When La2Ni3Ge5 (Ibam) is calculated with DFT-r2SCAN, the theoretical density is 7.69 g/cc, the formation energy ΔE<sub>cp</sub> relative to the most competing phases is 10 meV/atom, the cohesive energy per atom is 4.81 eV per atom and the electronic density of states at the Fermi level N(E<sub>F</sub>) is 0.35 per eV per atom.
When Mo<sub>2</sub>Nb<sub>3</sub>Ta<sub>4</sub> (P-1, no. 2) is calculated with DFT-r2SCAN, the theoretical density is 12.65 g/cc, the formation energy ΔE<sub>cp</sub> relative to the most competing phases is 40 meV/atom, the cohesive energy per atom is 6.96 eV per atom and the electronic density of states at the Fermi level N(E<sub>F</sub>) is 1.02 per eV per atom.
When CaAgSeF (P4/nmm) is calculated with r2SCAN+rVV10, the theoretical density is 5.66 g/cc, the formation energy ΔE<sub>cp</sub> relative to the most competing phases is 17 meV/atom and the cohesive energy per atom is 4.47 eV per atom.
When NbTa (Cmmm, no. 65) is calculated with DFT-r2SCAN, the theoretical density is 12.60 g/cc, the formation energy ΔE<sub>cp</sub> relative to the most competing phases is 9 meV/atom, the cohesive energy per atom is 7.19 eV per atom and the electronic density of states at the Fermi level N(E<sub>F</sub>) is 1.34 per eV per atom.
When GeHfPt (Pnma, no. 62) is calculated with DFT-r2SCAN, the theoretical density is 14.71 g/cc, the formation energy ΔE<sub>cp</sub> relative to the most competing phases is 108 meV/atom, the cohesive energy per atom is 6.27 eV per atom and the electronic density of states at the Fermi level N(E<sub>F</sub>) is 0.05 per eV per atom.
When IrTi<sub>8</sub>W<sub>2</sub> (C2/m, no. 12) is calculated with DFT-r2SCAN, the theoretical density is 8.79 g/cc, the formation energy ΔE<sub>cp</sub> relative to the most competing phases is 21 meV/atom, the cohesive energy per atom is 5.72 eV per atom and the electronic density of states at the Fermi level N(E<sub>F</sub>) is 1.02 per eV per atom.
We ran DFT-HSE06 on Pr3Re2O9 (P-1) and found that its theoretical density is 8.22 g/cc and its formation energy ΔE<sub>cp</sub> relative to the most competing phases is -3 meV/atom.
When NbZn5 (Cmmm) is calculated with DFT-r2SCAN, the theoretical density is 7.92 g/cc, the formation energy ΔE<sub>cp</sub> relative to the most competing phases is 39 meV/atom, the cohesive energy per atom is 2.40 eV per atom and the electronic density of states at the Fermi level N(E<sub>F</sub>) is 0.27 per eV per atom.
When HfMg<sub>2</sub>S<sub>4</sub> (Cmmm, no. 65) (no spin) is calculated with DFT-r2SCAN, the theoretical density is 4.15 g/cc and the cohesive energy per atom is 4.80 eV per atom.
We ran r2SCAN+rVV10 on Ag<sub>2</sub>Ba<sub>2</sub>HfSe<sub>5</sub> (C2/m, no. 12) and found that its theoretical density is 6.71 g/cc, its formation energy ΔE<sub>cp</sub> relative to the most competing phases is 30 meV/atom and its cohesive energy per atom is 4.56 eV per atom.
We ran DFT-r2SCAN on Pd<sub>5</sub>Se (C2/m, no. 12) and found that its theoretical density is 11.00 g/cc, its formation energy ΔE<sub>cp</sub> relative to the most competing phases is 48 meV/atom, its cohesive energy per atom is 3.93 eV per atom and its electronic density of states at the Fermi level N(E<sub>F</sub>) is 0.80 per eV per atom.
When Sc2PtGe (P21/m) is calculated with DFT-r2SCAN, the theoretical density is 7.78 g/cc, the formation energy ΔE<sub>cp</sub> relative to the most competing phases is -25 meV/atom, the cohesive energy per atom is 5.54 eV per atom and the electronic density of states at the Fermi level N(E<sub>F</sub>) is 0.12 per eV per atom.